Calculated properties

At the DFT (r2SCAN) level, Li7AsO2(1 1 0) surface in Fd-3m shows a surface energy of 0.31 J/m².

At the DFT (r2SCAN) level, H3P7O9 in P1 shows a density of 1.63 g/cm³ and a cohesive energy of 4.40 eV/atom.